Simulation summary

HSE06 run on diamond cubic Si in Fd-3m, Re on Si's site, charge 0, spin 1/2, about D2d symmetry, nucleus: Re with 4 Si at 2.37 Å, part of the defect and with the most spin (remark: transition-metal guests' couplings missed their lab check; a mean over unlike nuclei or directions; the orbital term is left out, and may be large) finished: isotropic ¹⁸⁷Re hyperfine coupling a = 44.6 MHz, axial ¹⁸⁷Re hyperfine coupling b (A∥ = a + 2b) = -48.2 MHz